Calculated properties

RPBE-D3//r²SCAN+rVV10 gives SiH2(NHtBu)2 adsorbed on hydroxylated α-Al2O3(0001), with 15.3 bridging OH per nm² (not dissociated, surface concentration 0.73E14 cm-2) (remark: not checked against measurements) an E_ad (negative values indicate attraction to the surface) of -1.07 eV.

r²SCAN+rVV10//rev-vdW-DF2 gives HCl adsorbate on the silicon-terminated (111) face of TiSi2 in the C54 structure (remark: the same calculation in rev-vdW-DF2 missed its lab check) an adsorption energy, with more negative values meaning stronger binding of -0.23 eV.

rev-vdW-DF2//r²SCAN+rVV10 gives BuNH2 adsorbed on 4H-SiC(0001), with one OH on each top Si atom (coverage 1.02 per nm², intact) (remark: not checked against measurements; an idealized termination) an E_ad (negative values indicate attraction to the surface) of -0.70 eV.

rev-vdW-DF2//r²SCAN+rVV10 gives AlEt3 adsorbed on amorphous Si3N4 with 4.3 NH2 and 4.3 NH per nm² (not dissociated, surface concentration 0.86E14 cm-2) (remark: not checked against measurements; one small patch, and a learned potential made the glass; counts from the monomer, though the vapour can be largely dimers; the surface is metastable, as it has a lower form) an E_ad (negative values indicate attraction to the surface) of -1.61 eV.